Calculated properties

* As2CuSr2Zn (space group P-6m2, hexagonal): r2SCAN ρλ product along [001] 389.5 10⁻¹⁶ Ω m²
* InTi2 (space group P63/mmc, hexagonal): r2SCAN ρλ product along [001] 6.894 10⁻¹⁶ Ω m²
* BPt3Y (space group P4mm, tetragonal): r2SCAN ρλ product along [001] 19.83 10⁻¹⁶ Ω m²
* AlNb2Zr (space group P4/mmm, tetragonal): r2SCAN ρλ product along [001] 8.378 10⁻¹⁶ Ω m²
* Au3Ga2Zn (space group P4/mmm, tetragonal), lattice fixed to that of Ir3ZnGa2: PBEsol ρλ product along [001] 11.41 10⁻¹⁶ Ω m²
* BaGaPd2 (space group R-3m, rhombohedral): r2SCAN ρλ product along [001] 50.51 10⁻¹⁶ Ω m²
* Cu2GaZn3 (space group P-4m2, tetragonal): r2SCAN ρλ product along [001] 7.775 10⁻¹⁶ Ω m²
* Mo2W (space group P4/mmm, tetragonal): PBEsol ρλ product along [001] 6.557 10⁻¹⁶ Ω m²
* LaPt2Si2 (space group I4/mmm, tetragonal): r2SCAN ρλ product along [001] 10.56 10⁻¹⁶ Ω m²
* InYZr (space group P63/mmc, hexagonal): r2SCAN ρλ product along [001] 6.732 10⁻¹⁶ Ω m²
* La2YGa (space group P4/mmm), on the lattice of La2YSn: r2SCAN ρλ product along [001] 19.21 10⁻¹⁶ Ω m²
* Ru2Ti (space group P-6m2, hexagonal): r2SCAN ρλ product along [001] 17.07 10⁻¹⁶ Ω m²